At the PBEsol level, substitutional Mg at the Hf site in an amorphous HfO2 stack between TiN(001) electrodes with 5.2 extra O/nm² (3.1 Å from the electrode's outer plane at interface 1, in the amorphous HfO2, at a site bonded to 1 N + 7 O, 8.6×10¹³ per cm²) (remark: one site in one model) shows a defect-to-electrode electron transfer (Bader charge analysis) of -0.66 and an atoms-in-molecules (AIM) net charge on the magnesium atom of 1.74 e.